{"formula": "Ni3CoPd2Ir2Si4", "sg": "Fmm2", "xc": "PBEsol", "average volume per atom [Å^3/atom]": 12}
{"formula": "Ta2RuN3", "sg": "P-62m", "xc": "PBEsol", "average volume per atom [Å^3/atom]": 11}
{"formula": "rhodium nickel silicide (RhNiSi4)", "sg": "R-3m", "xc": "r²SCAN+rVV10", "average volume per atom [Å^3/atom]": 14}
{"formula": "Hf3Ni2Si2Ge2", "sg": "Cm", "xc": "HSE06", "average volume per atom [Å^3/atom]": 15}